{"formula": "HCHO adsorbed on Si-terminated IrSi(011) (axes b < a < c)", "xc": "detailed balance with unit sticking on rev-vdW-DF2", "remark": "this method missed its lab check on binding energies", "lg(k_des/s⁻¹) at T = 200 °C": -1.2, "lg(k_des/s⁻¹) at T = 300 °C": 2.0, "lg(k_des/s⁻¹) at T = 400 °C": 4.2}
{"formula": "CH3CH2I adsorbed on Co(0001)", "xc": "detailed balance with unit sticking on optB88-vdW//rev-vdW-DF2", "remark": "the same calculation in rev-vdW-DF2 missed its lab check on binding energies", "lg(k_des/s⁻¹) at T = 200 °C": 5.3, "lg(k_des/s⁻¹) at T = 300 °C": 7.1, "lg(k_des/s⁻¹) at T = 400 °C": 8.4}
{"formula": "CH3CHCHN(CH3)CH3 adsorbed on Al-terminated θ-CuAl2(001)", "xc": "detailed balance with unit sticking on r²SCAN+rVV10//rev-vdW-DF2", "remark": "the same calculation in rev-vdW-DF2 missed its lab check on binding energies", "lg(k_des/s⁻¹) at T = 200 °C": 0.3, "lg(k_des/s⁻¹) at T = 300 °C": 3.6, "lg(k_des/s⁻¹) at T = 400 °C": 6.0}
{"formula": "H2 adsorbed on Ir(111)", "xc": "detailed balance with unit sticking on r²SCAN+rVV10//rev-vdW-DF2", "remark": "the same calculation in rev-vdW-DF2 missed its lab check on binding energies", "lg(k_des/s⁻¹) at T = 200 °C": 11.0, "lg(k_des/s⁻¹) at T = 300 °C": 10.9, "lg(k_des/s⁻¹) at T = 400 °C": 10.9}
{"formula": "HCN_ads on nickel (111)", "xc": "detailed balance with unit sticking on rev-vdW-DF2", "remark": "this method missed its lab check on binding energies", "lg(k_des/s⁻¹) at T = 200 °C": -0.9, "lg(k_des/s⁻¹) at T = 300 °C": 2.2, "lg(k_des/s⁻¹) at T = 400 °C": 4.3}
{"formula": "CH3C(CH2)NC(CH3)NCCH2 adsorption on Ni-terminated δ-Ni2Si(100), axes ordered b < a < c", "xc": "detailed balance with unit sticking on RPBE//rev-vdW-DF2", "remark": "the same calculation in rev-vdW-DF2 missed its lab check on binding energies", "lg(k_des/s⁻¹) at T = 200 °C": 6.9, "lg(k_des/s⁻¹) at T = 300 °C": 9.4, "lg(k_des/s⁻¹) at T = 400 °C": 11.2}
{"formula": "BH2Cl_ads on rhodium (111)", "xc": "detailed balance with unit sticking on optB88-vdW//rev-vdW-DF2", "remark": "the same calculation in rev-vdW-DF2 missed its lab check on binding energies; some starts fell apart, so it may be short-lived", "lg(k_des/s⁻¹) at T = 200 °C": -5.5, "lg(k_des/s⁻¹) at T = 300 °C": -1.7, "lg(k_des/s⁻¹) at T = 400 °C": 1.0}
{"formula": "Ta((CH3)3CN)(N(CH3)2)3 adsorbed on N-terminated ε-TaN(10-11)", "xc": "detailed balance with unit sticking on r²SCAN+rVV10//rev-vdW-DF2", "remark": "the same calculation in rev-vdW-DF2 missed its lab check on binding energies; some starts fell apart, so it may be short-lived", "lg(k_des/s⁻¹) at T = 200 °C": -25.0, "lg(k_des/s⁻¹) at T = 300 °C": -16.7, "lg(k_des/s⁻¹) at T = 400 °C": -10.9}
{"formula": "SiI3N(CH3)2 on the Mo/Si-terminated (110) surface of tetragonal MoSi2", "xc": "detailed balance with unit sticking on rev-vdW-DF2", "remark": "this method missed its lab check on binding energies", "lg(k_des/s⁻¹) at T = 200 °C": -11.8, "lg(k_des/s⁻¹) at T = 300 °C": -6.6, "lg(k_des/s⁻¹) at T = 400 °C": -3.0}
{"formula": "H2_ads on ruthenium (0001)", "xc": "detailed balance with unit sticking on rev-vdW-DF2", "remark": "this method missed its lab check on binding energies", "lg(k_des/s⁻¹) at T = 200 °C": 9.1, "lg(k_des/s⁻¹) at T = 300 °C": 9.9, "lg(k_des/s⁻¹) at T = 400 °C": 10.5}
{"formula": "MoO2Br2* on Si-terminated Mo3Si(110)", "xc": "detailed balance with unit sticking on optB88-vdW//rev-vdW-DF2", "remark": "the same calculation in rev-vdW-DF2 missed its lab check on binding energies", "lg(k_des/s⁻¹) at T = 200 °C": -16.2, "lg(k_des/s⁻¹) at T = 300 °C": -10.1, "lg(k_des/s⁻¹) at T = 400 °C": -5.9}
{"formula": "Pt(CH2CHCH2)2 adsorbed on Si-terminated PtSi(011) (axes b < a < c)", "xc": "detailed balance with unit sticking on RPBE//rev-vdW-DF2", "remark": "the same calculation in rev-vdW-DF2 missed its lab check on binding energies", "lg(k_des/s⁻¹) at T = 200 °C": -7.1, "lg(k_des/s⁻¹) at T = 300 °C": -2.8, "lg(k_des/s⁻¹) at T = 400 °C": 0.2}
{"formula": "Co/Si-terminated CoSi(100) with adsorbed PH3", "xc": "detailed balance with unit sticking on optB88-vdW//rev-vdW-DF2", "remark": "the same calculation in rev-vdW-DF2 missed its lab check on binding energies", "lg(k_des/s⁻¹) at T = 200 °C": -0.4, "lg(k_des/s⁻¹) at T = 300 °C": 2.4, "lg(k_des/s⁻¹) at T = 400 °C": 4.4}
{"formula": "atomic F adsorbed on Si-terminated TaSi2(10-12)", "xc": "detailed balance with unit sticking on rev-vdW-DF2", "remark": "this method missed its lab check on binding energies", "lg(k_des/s⁻¹) at T = 200 °C": -39.2, "lg(k_des/s⁻¹) at T = 300 °C": -29.8, "lg(k_des/s⁻¹) at T = 400 °C": -23.3}
{"formula": "Si/Ti-terminated Ti5Si3(0001) with adsorbed SiCl4", "xc": "detailed balance with unit sticking on RPBE//rev-vdW-DF2", "remark": "the same calculation in rev-vdW-DF2 missed its lab check on binding energies; its magnetic state may differ from rev-vdW-DF2's; the program warned about an electronic state; some starts fell apart, so it may be short-lived", "lg(k_des/s⁻¹) at T = 200 °C": 6.8, "lg(k_des/s⁻¹) at T = 300 °C": 8.4, "lg(k_des/s⁻¹) at T = 400 °C": 9.4}
{"formula": "MoO2I_ads on molybdenum (321)", "xc": "detailed balance with unit sticking on r²SCAN+rVV10//rev-vdW-DF2", "remark": "the same calculation in rev-vdW-DF2 missed its lab check on binding energies; some starts fell apart, so it may be short-lived", "lg(k_des/s⁻¹) at T = 200 °C": -59.3, "lg(k_des/s⁻¹) at T = 300 °C": -45.7, "lg(k_des/s⁻¹) at T = 400 °C": -36.1}
{"formula": "CH3OH* on Al-terminated Al3Ta(110)", "xc": "detailed balance with unit sticking on optB88-vdW//rev-vdW-DF2", "remark": "the same calculation in rev-vdW-DF2 missed its lab check on binding energies", "lg(k_des/s⁻¹) at T = 200 °C": 8.7, "lg(k_des/s⁻¹) at T = 300 °C": 9.9, "lg(k_des/s⁻¹) at T = 400 °C": 10.7}
{"formula": "Ni/Si-terminated NiSi(111) with adsorbed I2", "xc": "detailed balance with unit sticking on optB88-vdW//rev-vdW-DF2", "remark": "the same calculation in rev-vdW-DF2 missed its lab check on binding energies; some starts fell apart, so it may be short-lived", "lg(k_des/s⁻¹) at T = 200 °C": 5.2, "lg(k_des/s⁻¹) at T = 300 °C": 6.9, "lg(k_des/s⁻¹) at T = 400 °C": 8.0}
{"formula": "Al(CH3CH(CH2)CH3)I2 adspecies on the (111) surface of Al/Sc-terminated Al3Sc", "xc": "detailed balance with unit sticking on rev-vdW-DF2", "remark": "this method missed its lab check on binding energies; some starts fell apart, so it may be short-lived", "lg(k_des/s⁻¹) at T = 200 °C": -7.4, "lg(k_des/s⁻¹) at T = 300 °C": -3.0, "lg(k_des/s⁻¹) at T = 400 °C": 0.1}
{"formula": "AlH2Cp adsorbed on Al-terminated Al3Ti(110)", "xc": "detailed balance with unit sticking on optB88-vdW//rev-vdW-DF2", "remark": "the same calculation in rev-vdW-DF2 missed its lab check on binding energies", "lg(k_des/s⁻¹) at T = 200 °C": -4.6, "lg(k_des/s⁻¹) at T = 300 °C": -0.6, "lg(k_des/s⁻¹) at T = 400 °C": 2.1}
{"formula": "O2* on ScSi(010) (Sc/Si termination, cell with c < a < b)", "xc": "detailed balance with unit sticking on optB88-vdW//rev-vdW-DF2", "remark": "the same calculation in rev-vdW-DF2 missed its lab check on binding energies; the program warned about an electronic state", "lg(k_des/s⁻¹) at T = 200 °C": -27.7, "lg(k_des/s⁻¹) at T = 300 °C": -20.1, "lg(k_des/s⁻¹) at T = 400 °C": -14.7}
{"formula": "Al(C2H5)F2* on Al-terminated RuAl(100)", "xc": "detailed balance with unit sticking on optB88-vdW//rev-vdW-DF2", "remark": "the same calculation in rev-vdW-DF2 missed its lab check on binding energies", "lg(k_des/s⁻¹) at T = 200 °C": -8.5, "lg(k_des/s⁻¹) at T = 300 °C": -3.8, "lg(k_des/s⁻¹) at T = 400 °C": -0.6}
{"formula": "SiCl2 adsorbed on Si-terminated NiSi2(111)", "xc": "detailed balance with unit sticking on rev-vdW-DF2", "remark": "this method missed its lab check on binding energies", "lg(k_des/s⁻¹) at T = 200 °C": -0.9, "lg(k_des/s⁻¹) at T = 300 °C": 2.1, "lg(k_des/s⁻¹) at T = 400 °C": 4.2}
{"formula": "adsorbed CH3NCH2 on the silicon-terminated (210) surface of TiSi (indexed with b < c < a)", "xc": "detailed balance with unit sticking on optB88-vdW//rev-vdW-DF2", "remark": "the same calculation in rev-vdW-DF2 missed its lab check on binding energies", "lg(k_des/s⁻¹) at T = 200 °C": 1.0, "lg(k_des/s⁻¹) at T = 300 °C": 3.9, "lg(k_des/s⁻¹) at T = 400 °C": 6.0}
{"formula": "AlCl adsorbed on Cu(111)", "xc": "detailed balance with unit sticking on rev-vdW-DF2", "remark": "this method missed its lab check on binding energies", "lg(k_des/s⁻¹) at T = 200 °C": -6.5, "lg(k_des/s⁻¹) at T = 300 °C": -2.7, "lg(k_des/s⁻¹) at T = 400 °C": 0.0}
{"formula": "adsorbed TiCl3 on Si–Ti-terminated C54-TiSi2(131) (lattice constants ordered a < b < c)", "xc": "detailed balance with unit sticking on optB88-vdW//rev-vdW-DF2", "remark": "the same calculation in rev-vdW-DF2 missed its lab check on binding energies", "lg(k_des/s⁻¹) at T = 200 °C": -28.2, "lg(k_des/s⁻¹) at T = 300 °C": -20.2, "lg(k_des/s⁻¹) at T = 400 °C": -14.7}
{"formula": "SiF2I2* on Si-terminated CoSi2(111)", "xc": "detailed balance with unit sticking on r²SCAN+rVV10//rev-vdW-DF2", "remark": "the same calculation in rev-vdW-DF2 missed its lab check on binding energies", "lg(k_des/s⁻¹) at T = 200 °C": 12.4, "lg(k_des/s⁻¹) at T = 300 °C": 13.1, "lg(k_des/s⁻¹) at T = 400 °C": 13.6}
{"formula": "WOI3 adsorbed on Si-terminated tetragonal WSi2(112)", "xc": "detailed balance with unit sticking on rev-vdW-DF2", "remark": "this method missed its lab check on binding energies; the surface itself rearranges; some starts fell apart, so it may be short-lived", "lg(k_des/s⁻¹) at T = 200 °C": -20.0, "lg(k_des/s⁻¹) at T = 300 °C": -13.2, "lg(k_des/s⁻¹) at T = 400 °C": -8.4}
{"formula": "SiH3Cl* on Si-terminated NbSi2(10-12)", "xc": "detailed balance with unit sticking on r²SCAN+rVV10//rev-vdW-DF2", "remark": "the same calculation in rev-vdW-DF2 missed its lab check on binding energies; some starts fell apart, so it may be short-lived", "lg(k_des/s⁻¹) at T = 200 °C": 5.9, "lg(k_des/s⁻¹) at T = 300 °C": 7.7, "lg(k_des/s⁻¹) at T = 400 °C": 9.0}
{"formula": "CO adsorbed on Mo/N-terminated β-Mo2N(001)", "xc": "detailed balance with unit sticking on rev-vdW-DF2", "remark": "this method missed its lab check on binding energies", "lg(k_des/s⁻¹) at T = 200 °C": -4.9, "lg(k_des/s⁻¹) at T = 300 °C": -1.2, "lg(k_des/s⁻¹) at T = 400 °C": 1.3}
{"formula": "C2H4 adsorbed on Ru/Si-terminated CsCl-type RuSi(110)", "xc": "detailed balance with unit sticking on r²SCAN+rVV10//rev-vdW-DF2", "remark": "the same calculation in rev-vdW-DF2 missed its lab check on binding energies", "lg(k_des/s⁻¹) at T = 200 °C": 5.6, "lg(k_des/s⁻¹) at T = 300 °C": 7.4, "lg(k_des/s⁻¹) at T = 400 °C": 8.7}